Simulation summary

indium (space group P4_132), (001) face, 8.1 Å film
functional: r²SCAN
work function: 4.00 eV
expt.: In (tetragonal, In type, I4/mmm): work function 4.08 eV

TaV2Ru (space group F-43m), (110) face, 8.6 Å film
functional: r2SCAN+SOC
work function: 4.66 eV

LaScRhSi2 (space group I-4m2), (100) face, 4.2 Å film
functional: vdW-DF
work function: 2.10 eV

Li2AuSn2 (space group I4_1/amd), (001) face, 9.8 Å film
functional: r²SCAN
work function: 3.96 eV

NiAu4Cu5 (space group P4/mmm), (110) face, 6.2 Å film
functional: AM05
work function: 4.88 eV

GeSeTe (space group P2_1/m), 2D sheet, 2 layers
functional: optPBE-vdW
work function: 4.70 eV

TaVB3 (space group Cmcm), (001) face, 7.6 Å film
functional: r²SCAN
work function: 4.56 eV

ZrAuGa (space group P-6m2), (11-20) face, 6.5 Å film
functional: optB88-vdW
work function: 4.64 eV

TiTaMoIr, (110)-oriented film, about 9 Å thick, with Ni for the outermost Ir
functional: HSE
work function: 4.60 eV

Ba3Zn4Ge2 (space group C2/m), (110) face, 12.4 Å film
functional: HISS
work function: 3.13 eV

AuAg3 (space group C2/m), (010) surface, 5.7 Å film
functional: GGA-PBEsol
work function: 4.41 eV

FePd5, (010)-oriented film, about 11 Å thick
functional: GGA-PBEsol
work function: 5.04 eV

V2PtNi8 (space group C2/m), (100) surface, 12.4 Å film
functional: GGA-PBEsol
work function: 4.81 eV

Ta4Mo (space group R-3m), (0001) surface, 9.4 Å film
functional: GGA-PBEsol
work function: 3.77 eV

ScSeCl, neutral Cl-on-Se antisite defect in a sheet, 36-atom cell
functional: GGA-PBEsol
remark: doubtful
work function: 4.69 eV

Y2CrMoCSi2 (space group Cm), (010) face, 7.4 Å film
functional: GGA-PBEsol
work function: 3.86 eV